Simulation summary

According to HSE06, the N_{O} defect in beta-gallium oxide (space group C2/m) (3-coordinate O site, mean O–Ga bond length 1.87 Å, spin-only moments 1 μB (charge 0) and 0 μB (charge -1), charge -1 in a higher-lying local minimum) (remark: the host also self-traps holes; such values missed their lab check) has a luminescence band width at 0 K for capture of a hole by the defect with charge -1 of 0.55 eV.
At the rev-vdW-DF2 level, CO/Al3Sc(111), Al/Sc-terminated surface (slab cell with a surface area of 1.16 nm²) shows a Φ at 3.4 adsorbates per nm² of 5.17 eV, an average net Bader charge on each adsorbate at 3.4 nm^-2 of -0.34 e, a Φ at 5.2 adsorbates per nm² of 5.47 eV, an average net Bader charge on each adsorbate at 5.2 nm^-2 of -0.49 e, a Φ at 6.9 adsorbates per nm² of 5.66 eV and an average net Bader charge on each adsorbate at 6.9 nm^-2 of -0.53 e.
At the r2SCAN ΔSCF on HSE06 geometries level, an O atom (bonded to 1 Al at 1.75 Å and 1 Ga at 1.86 Å with an angle of 111°; 0.1 Å into the amorphous Al2O3 from the interface) in a stack of Al2O3 on cation-terminated In0.5Ga0.5As(001) (remark: atoms' shifts narrowly missed their lab check; one small model of the interface; the alloy is an ordered stand-in) shows an O 1s binding energy shift relative to the average inside the amorphous Al2O3 of -1.64 eV.
At the ωB97M-V/SMD//B3LYP-D4 level, HCl-induced splitting of In(OH)2(H2O)-PH2 (InP model cluster) at its In–P bond under aqueous conditions (extra explicit H2O: 3, etchant: 1 mol/L, preassociated, pathway: metal binds incoming ligand first) (remark: this method missed its lab check; the metal has fewer neighbors than in many solids, so may react far more easily than its film; the metal may hold too few waters; ωB97M-V's barriers on metals are below measured ones) shows a gas-phase electronic contribution to the activation free energy at 25 °C of 117.6 kJ mol⁻¹, an implicit-solvent correction to the activation free energy at 25 °C of -17.7 kJ mol⁻¹, a ZPE contribution to ΔG‡ at 25 °C of -11.7 kJ mol⁻¹, a thermal enthalpy contribution to ΔG‡ at 25 °C of -3.8 kJ mol⁻¹ and an activation entropy term −TΔS‡ at 25 °C of 9.6 kJ mol⁻¹.
According to transition-state theory with Eckart tunneling on CCSD(T)//ωB97X-D3(BJ), the reaction of AlH(CH3)2 with SiH2Cl2 to form AlH(SiHCl2)(CH3) and CH4 in the gas phase (remark: not checked against measurements) has a log10 of the high-pressure-limit rate constant (cm³ molecule⁻¹ s⁻¹) at 100 °C of -32.9, a log10 of the high-pressure-limit rate constant (cm³ molecule⁻¹ s⁻¹) at 200 °C of -29.1, a log10 of the high-pressure-limit rate constant (cm³ molecule⁻¹ s⁻¹) at 300 °C of -26.5 and a log10 of the high-pressure-limit rate constant (cm³ molecule⁻¹ s⁻¹) at 400 °C of -24.7.
At the PBEsol ΔSCF on r2SCAN+rVV10 geometries level, an F atom (in C5HF6O2, which has no bond to the surface; bonded to C; one of 6 alike) of reacted hexafluoroacetylacetone (enol) (split into C5HF6O2 (with no bond to the surface) and H (on O)) on hydroxylated α-Al2O3(0001), with 15.3 bridging OH per nm² (coverage 0.73 per nm²) (remark: its lab check passed, but had no case like this; other products may be lower) shows a BE(F 1s) relative to E_vac of the surface prior to adsorption (single-line experimental calibration) of 692.47 eV.
According to DD-PBE0, O at an interstitial site in a-In2O3 (site hosting a peroxo group at defect charge 0, one O bound to two In (2.15, 2.40 Å) and the other to three In (2.20, 2.23, 2.26 Å)) (remark: a learned potential made the glass; not checked against measurements, and a related check on crystals missed; one site in one model) has a (0/2−) transition level below the conduction band of 0.68 eV and a (0/2−) transition level above the valence band of 1.86 eV.
At the r2SCAN+rVV10 level, m-phase ZrO2 (P21/c) containing yttrium at 12.5% and molybdenum at 6.25% of all cations (0 GPa, Zr26Y4Mo2O64 quasirandom supercell, single configuration) (remark: not checked against measurements) shows a pseudocubic short-axis length of 5.147 Å, an intermediate pseudocubic lattice constant of 5.255 Å and a max(a_pc, b_pc, c_pc) of 5.288 Å.
At the r2SCAN+rVV10 level, a 5-atom ruthenium cluster supported on β-Si3N4(10-10) bearing 4.5 NH2 and 4.5 NH per square nanometre (no chemical reaction with the support) (remark: this method missed its lab check; may include a change of the surface itself; an atom lies within the surface; a lower flat form between the capping groups may have been missed; rests on an intact structure that is metastable against reacting with the surface; the flat form isn't level) shows an energy of the heaped or upright form less the flat-lying form of -3.29 eV.
According to r2SCAN ΔSCF on r2SCAN+rVV10 geometries, a Si atom (in C3H9Si; bonded to 3 C, and to O of the surface) of reacted SiMe3Cl (split into C3H9Si (on O) and Cl (on Zr)) on bare, unpassivated (-111) surface of the monoclinic polymorph of ZrO2 (surface concentration Γ = 0.75 nm⁻²) (remark: its lab check passed, but had no case like this; other products may be lower) has a BE(Si 2p3/2) relative to E_vac of the surface prior to adsorption (single-line experimental calibration) of 105.87 eV.
According to ωB97M-V/SMD//B3LYP-D4, H3PO4-induced splitting of In(OH)2(H2O)-SbH2 (InSb model cluster) at its In–Sb bond under aqueous conditions (with 3 extra explicit water molecules and 1 M etchant, route where the new group first attaches to the metal) (remark: this method missed its lab check; includes the metal's uptake of water; the metal may hold too few waters) has a product-complex free energy at 25 °C, referenced to the free reactants of 11.8 kJ mol⁻¹.
At the RPBE ΔSCF on r2SCAN+rVV10 geometries level, a Co atom (bonded to 7 C, and to 2 Al of the surface) of intact adsorbed CoCp(CO)2 on clean RuAl(110) (surface concentration Γ = 1.00 nm⁻²) (remark: not checked against measurements; less sure for a transition metal in a compound) shows a core-level Co 2p3/2 binding-energy shift (relative to Co bonded to 7 C in gaseous CoCp(CO)2, after adding the adsorbate-free surface's work function) of -2.71 eV.